Simulation summary

## pristine InP(110), etch step *In + *PH2 + HF(g) → *In-F + PH3(g) (HF turning PH2 into PH3; once the site has reacted with 2 HF), 1.47 nm² cell
HSE06-D3(BJ)//r²SCAN+rVV10 results
remark: not checked against measurements
adsorption energy of the pre-reaction complex (negative if exothermic): -0.64 eV
E(separated products) − E(separated reactants): 0.72 eV
reaction energy before product desorption (relative to isolated reactants): -0.61 eV

## a-SiO$_2$ with 4.1 surface OH sites per nm², band of the rock of CH2 bonded to C and Si (mixed with the rock of CH3 bonded to C; rock of CH2 bonded to two C; one mode per cell) at the reacting site before the step O-H* + O-Si(nPr)Cl2* → (O)2Si(nPr)Cl* + HCl (earlier: Si(nPr)Cl3 binds at O-H and loses Cl as HCl), 1.5 nm² cell
r²SCAN+rVV10 results
remark: such values missed their lab check in r2SCAN+rVV10; one small patch, and a learned potential made the glass
vibrational frequency in the harmonic approximation: 811 cm^-1
harmonic wavenumber after deuteration (H → D): 604 cm^-1

## the gas-phase dissociative electron attachment e⁻ + ScCl3(AsH3) → ScCl2(AsH3)⁻ (as loosely held pieces) + Cl
ωB97M-V//ωB97X-D3(BJ) results
remark: not checked against measurements
E$_{th}$ (thermochemical, 0 K): 4.17 eV

## the first transition state in the aqueous oxidation of the Si-Si bond of SiH2-Si on an edge of a ten-atom cage cut from silicon and capped with H, as on a (100) face (a cluster model of silicon) by H2O2 with NH3, 3 further explicit waters, etchant at 1 mol/L, its parts already together, multistep oxidation; at this point: Si-O forms
ωB97M-V/SMD//B3LYP-D4 results
WBI of the Si–Si bond to the leaving group: 0.89
IAO atomic charge at the Si centre: 0.36 e
partial charge on the leaving silicon from intrinsic atomic orbital analysis: -0.03 e
Wiberg index of the developing Si···O bond: 0.16

## amorphous gallium zinc oxide with an atomic Ga:Zn ratio of 1:2, O atom (neighbours Ga at 1.89 Å (which has 4 O), Zn at 1.99 Å (4 O), Zn at 2.00 Å (4 O), Zn at 2.05 Å (4 O); 3.89 Å from the defect) at an O vacancy holding one H (charge +1; as H on metal; the missing O was bonded to 1 Ga and 3 Zn; nearest metals Ga at 1.8 Å, Zn at 2.3 Å, Zn at 2.4 Å, Zn at 2.5 Å and Zn at 3.6 Å)
r²SCAN ΔSCF results
remark: not checked against measurements; a learned potential made the glass; without the cell's charged background, about 0.2 eV higher per unit of positive charge
O 1s XPS binding energy shift vs. the mean over O atoms in the defect-free film: -0.08 eV

## reaction Ru(cymene)(chd)* + O* → Ru(cyclo[CH2CHCHCHCHCH])(cymene)* + OH* on Ru(0001), chd: 1,3-cyclohexadiene, cymene: p-cymene
harmonic transition-state theory on rev-vdW-DF2 results
remark: this method missed its lab check on barriers; an adsorbate's ring lies on the surface, and has nearly left its metal
log10 k$_b$ (s⁻¹ per site, unit coverages) at 300 °C: -19.9

## H interstitial near the Al$_2$O$_3$–Si(001) interface, 0.2 Å into the amorphous Al2O3 from interface 1, the upper (001) face of Si against Al2O3, bonded to 1 O at charge +1, bonded to 1 Si at charge -1
HISS results
remark: one site in one model; includes a wider rearrangement of the stack; not converged with the cell's size; its depth differs with its charge; the same calculation in HSE06 missed its lab check
ε(+1/-1) − E$_{VBM}$, Si: 0.96 eV

## ordered Ga$_{0.25}$Al$_{0.75}$P (P-43m), H replacing P, an ordered alloy
HSE06 hybrid DFT results
H–Al nearest-neighbour bond length for charge +2: 1.90 angstrom
displacement of H from the lattice site in charge state +2: 0.85 angstrom
H–Al nearest-neighbour bond length for charge 0: 1.80 angstrom
displacement of H from the lattice site in charge state 0: 1.28 angstrom
H–Al nearest-neighbour bond length for charge -1: 1.70 angstrom
displacement of H from the lattice site in charge state -1: 1.27 angstrom

## amorphous-phase MgSiO$_3$, one Ne atom, at one cell's lowest site, centred 2.7 Å from the nearest atom of the undisturbed glass, closest contact Ne to O 2.83 Å, at rest
r²SCAN+rVV10 results
remark: a learned potential made the glass; bonds of the glass change; counted from a lower form of the glass
highest harmonic eigenfrequency of the guest with the glass immobilised: 100 cm^-1
harmonic vibrational frequency of the guest's 2nd highest mode with the glass atoms frozen: 80 cm^-1
rigid-host harmonic frequency ω of guest mode 3 (in descending order of frequency): 40 cm^-1

## Pca2₁ HfO$_2$ with 6.25% Tm on cation sites, compensated by vacancies on 1.56% of O sites, stress-free, one quasi-random Hf30Tm2O63 cell
r²SCAN+rVV10 results
remark: not checked against measurements
K$_{VRH}$: 222 GPa
arithmetic mean of the Voigt and Reuss shear moduli: 111 GPa

## a-In–Ga–Zn–O with cation ratio In:Ga:Zn = 1:1:2, O atom (bonded to 1 In, 1 Ga and 1 Zn; 2.78 Å from the defect) at an O vacancy holding one H (charge +1; as H on metal; the missing O was bonded to 1 In, 1 Ga and 2 Zn; nearest metals Ga at 1.8 Å, Zn at 2.2 Å, In at 2.5 Å, Zn at 2.9 Å and Ga at 3.2 Å)
LAK on r²SCAN geometries results
remark: such values missed their lab check; a learned potential made the glass
¹⁷O NMR quadrupolar coupling parameter C_Q: 3.18 MHz

## Pca2₁ HfO$_2$ with 6.25% In on cation sites, compensated by vacancies on 1.56% of O sites, (001) film at 0% biaxial strain, one quasi-random Hf30In2O63 cell, uniform polarization reversal with the polar and spacer layers swapping roles
r²SCAN+rVV10 results
remark: this method missed its lab check; real films switch at far lower fields
intrinsic coercive field for forward switching, from the steepest slope of the energy path: 15.6 MV/cm
intrinsic coercive field for backward switching, from the steepest slope of the energy path: 14.9 MV/cm